A Zn atom (bonded to 6 O; to 4 O without the defect; 3.46 Å from the defect) at an O vacancy (charge +2; the missing O was bonded to 1 In, 1 Ga and 2 Zn; nearest metals Ga at 2.2 Å, In at 2.4 Å, Zn at 2.7 Å, Zn at 2.9 Å and Ga at 3.3 Å) in amorphous InGaZnO$_{4}$ quenched at 270 K/ps was studied in r2SCAN (remark: such values missed their lab check; a learned potential made the glass), where its quadrupole coupling C_Q of ⁶⁷Zn equals -18.9 MHz and its field-gradient asymmetry η equals 0.35.